Simulation summary

CCSD(T)//ωB97X-D3(BJ) run on ZnBr + F⁺ + 2e⁻ channel in the electron ionization of gas-phase ZnFBr (remark: not checked against measurements) finished: thermochemical threshold energy at 0 K = 22.58 eV
r2SCAN+rVV10 run on bare Mo(110), Ta atom (in Cl4Ta; bonded to 4 Cl, and to 4 Mo of the surface) of the adsorbed product of the step TaCl5 → TaCl4* + Cl*, coverage 0.89 per nm² (remark: the product may have lower forms) finished: shortest bond length Ta-Cl = 2.42 Å, longest bond length Ta-Cl = 2.56 Å, shortest bond length Ta-Mo (to the surface) = 2.56 Å, longest bond length Ta-Mo (to the surface) = 3.30 Å, height above the adsorbate-free surface's top heavy atom = 2.1 Å
LAK run on Nb3Te4 (P63/m), r2SCAN structure (remark: without dispersion, so weakly bound layers or chains may lie too far apart) finished: product ρλ of resistivity and mean free path (constant mean free path, along a) = 435 ×10⁻¹⁶ Ω m², product ρλ of resistivity and mean free path (constant mean free path, along c) = 17.3 ×10⁻¹⁶ Ω m², product ρλ of resistivity and mean free path (constant mean free path, from the conductivity's mean over directions) = 48.2 ×10⁻¹⁶ Ω m²
rev-vdW-DF2 run on Ni(acac)2 adsorbed on Al/Ni-terminated NiAl(110) precovered with 7.3 CH3 per nm², 1.64 nm² cell, acac: acetylacetonate (remark: this method missed its lab check on clean surfaces; it binds differently on the clean surface) finished: change in adsorption energy from the clean surface (positive if weaker) = 0.88 eV
DFT (r2SCAN) run on InGaZnO₄ (space group R3m) with 6.25% Sn substitution on the Zn sublattice (7.7×10²⁰ cm⁻³), crystal with separate Ga and Zn layers, neutral dopants in a periodic supercell, undoped r2SCAN lattice parameters, without SOC (remark: not checked against measurements; its carriers just fill a band of the ordered array, and might be free in a random alloy) finished: shift of the valence band edge on doping (aligned at the host's cores) = -0.069 eV, spectral weight kept by the valence band edge = 87 %, share of the valence band edge on Sn = 0.1 %, shift of the conduction band edge on doping (aligned at the host's cores) = -0.171 eV, spectral weight kept by the conduction band edge = 95 %, share of the conduction band edge on Sn = 3.6 %
ωB97M-V//ωB97X-D3(BJ) run on the gas-phase dissociative electron attachment e⁻ + SnMe3(iPr) → SnMe3⁻ + iPr (remark: not checked against measurements) finished: thermochemical threshold energy at 0 K = 1.09 eV
DFT (LDA) run on CuInP2S6-type monolayer of CuInP2S6 at the transition state of uniform reversal with its dipole opposite to the polar form's, the polar form is taken with its dipole pointing up, in an applied vertical field D/ε0, positive upward, atoms held fixed (remark: not checked against measurements) finished: energy relative to its polar form at -2 V/nm = 201.13 meV per 10-atom cell, energy relative to its polar form at -1 V/nm = 207.70 meV per 10-atom cell, energy relative to its polar form at -0.4 V/nm = 211.72 meV per 10-atom cell, energy relative to its polar form at 0 V/nm = 214.43 meV per 10-atom cell, energy relative to its polar form at 0.4 V/nm = 217.17 meV per 10-atom cell, energy relative to its polar form at 1 V/nm = 221.33 meV per 10-atom cell
r2SCAN+rVV10 run on individual Ir atom on a free-standing 1H-MoSe₂ monolayer in which O occupies one Se site of the upper Se plane, at the highest point of the minimum-energy path through the sheet finished: height above the sheet's mid-plane = 0.76 Å, Bader charge of Ir = -0.25 e, Hirshfeld moment of Ir = 0.00 μB, net spin moment = 1 μB, shortest Ir-Mo distance = 2.35 Å, shortest Ir-Se distance = 2.39 Å
LAK on r2SCAN geometries run on amorphous InGaZnO₄ with a low mass density of 5.24 g cm⁻³, O atom (bonded to 1 In, 1 Ga and 1 Zn at 1.82 to 2.11 Å) (the lower in coupling of 2 such), no defects, quench #1 (remark: such values missed their lab check; a learned potential made the glass) finished: quadrupole coupling C_Q of ¹⁷O = 4.16 MHz
hybrid DFT (HSE06) run on monoclinic HfO2 (P21/c), N on O's site next to Si on Hf's site, charge 0, spin 1/2, on the O site with 4 Hf at a mean 2.20 Å, about C1 symmetry, nucleus: Hf with 6 O at 2.03 to 2.23 Å and 1 N at 2.44 Å, 2.44 Å from the atom with the most spin (remark: this charge is never the stable one) finished: net spin on the atom (in its Voronoi cell) = 0.004 electrons, net p spin on the atom (in its PAW sphere) = 0.001 electrons
transition-state theory on rev-vdW-DF2//r2SCAN+rVV10 run on amorphous MoO3 with 4.1 OH per nm² (a model of molybdenum's native oxide), reaction [C2H3O2]* + HfCl4 → Cl* + [C2H3O2]HfCl3* at a full inhibitor layer of acetic acid (bound by AcOH + OH* → C2H3O2* + H2O; 4.1 per nm²), 1.46 nm² cell, gas at 10 Pa (remark: not checked against measurements; a lower path may exist; a structure isn't fully relaxed; from a constrained structure, not a true saddle; one patch of a glass that a learned potential made; other bonds change too; the reference layer relaxed to a lower form; with estimated vibrations) finished: Arrhenius activation energy of the reaction from the adsorbed state (250 °C) = 0.79 eV, log10 of the rate constant of the reaction from the adsorbed state in s⁻¹ (250 °C) = 5.5, log10 of the forward rate per site in s⁻¹, ignoring the reverse reaction (250 °C) = 1.5
PBE0-D3(BJ) on a saddle from the learned potential OrbMol-v2 run on vapor-phase conversion of Rh(CH₂CHCH₂)(CO)₂ and Zn(C₂H₅)₂ into Rh(C₂H₅)(CO)₂ and Zn(CH₂CHCH₂)(C₂H₅) by exchange of ligands (remark: not checked against measurements; DFT didn't confirm this saddle) finished: transition-state electronic energy relative to the separated reactants (singlet path) = 9.3 kJ/mol
RPBE//rev-vdW-DF2 run on CH₂NH₂_ads → CH₂NH_ads + H_ads on aluminum-terminated RuAl(100) finished: activation barrier from the adsorbed reactant = 1.13 eV
rev-vdW-DF2 run on reaction Cu(Me-amd)* + O* → Cu(CH3NC(CH3)NCH2)* + OH* on Cu(111), Me-amd: N,N'-dimethylacetamidinate (remark: this method missed its lab check) finished: activation barrier from the separately adsorbed reactants = 0.80 eV
DFT (r2SCAN) run on Pca2₁ Hf₀.₅Zr₀.₅O₂ with 6.25% Ce on the cation sites, uniform switching with polar-spacer interchange, (111) film, ε_biax = -3%, one quasirandom Hf₁₅Zr₁₅Ce₂O₆₄ cell (remark: the same calculation in r2SCAN+rVV10 missed its lab check; real films switch at far lower fields) finished: intrinsic coercive field from the path's steepest slope (forward) = 6.8 MV/cm, intrinsic coercive field from the path's steepest slope (backward) = 7.8 MV/cm
rev-vdW-DF2 run on atomic Cl adsorbed on Si-terminated MnP-type RhSi(011) (axes b < a < c) (remark: this method missed its lab check) finished: adsorption energy (negative if bound) = -3.63 eV, formation energy (against HCl(g) and H2(g)) = -1.35 eV